First-principles data

With DFT-PBE, we obtain for TaZn2 in Fd-3m a lowest optical phonon at the zone centre (negative if imaginary) of 91.57 cm⁻¹.
With DFT-PBEsol, we obtain for ordered AlP0.8As0.2 in I-4 a lowest optical phonon at the zone centre (negative if imaginary) of 134.0 cm⁻¹, a mean electronic relative permittivity of 8.566 and a long-wavelength refractive index (mean over directions) of 2.927.
With PBE+D3(BJ), we obtain for Ta2NiS5 in Cmcm ((010)-plane biaxial strain: +1%, cell clamped out of plane) (remark: doubtful: the k-mesh, or the interpolation on it, may be too coarse) a lowest optical phonon at the zone centre (negative if imaginary) of -181.9 cm⁻¹.
Calculations on NiAs-type TiS (+3% [11-20] uniaxial strain, lateral dimensions fixed) with SevenNet-0 (machine-learned potential) yield a lowest optical phonon at the zone centre (negative if imaginary) of 163.5 cm⁻¹.
With MACE-MPA-0 (machine-learned potential), we obtain for ZrVN2 in P4/mmm a lowest optical phonon at the zone centre (negative if imaginary) of 99.12 cm⁻¹.
With MACE-MPA-0 (machine-learned potential), we obtain for Mg4GeSnO8 in P3m1 a lowest optical phonon at the zone centre (negative if imaginary) of 80.66 cm⁻¹.
With PBEsol+D3(BJ), we obtain for ordered W0.5Mo0.5Te2 in P-6m2 a lowest optical phonon at the zone centre (negative if imaginary) of 37.47 cm⁻¹.
Calculations on hexagonal close-packed Ni with PET-OMat-S (machine-learned potential) yield a lowest optical phonon at the zone centre (negative if imaginary) of 130.8 cm⁻¹.
Calculations on TlSbO2 in P4mm (-2.25% biaxial strain in the (001) plane) with PBE+D3(BJ) yield a lowest optical phonon at the zone centre (negative if imaginary) of 79.48 cm⁻¹, a mean electronic relative permittivity of 7.207 and a long-wavelength refractive index (mean over directions) of 2.685.
Calculations on Pb3S2Te in P-3m1 with DFT-PBE yield a lowest optical phonon at the zone centre (negative if imaginary) of 19.53 cm⁻¹.
Calculations on 1T-SnSe2 with revPBE+D3(BJ) yield a lowest optical phonon at the zone centre (negative if imaginary) of 131.9 cm⁻¹.
With WC, we obtain for AgGeF6 in P-1 a lowest optical phonon at the zone centre (negative if imaginary) of 99.74 cm⁻¹.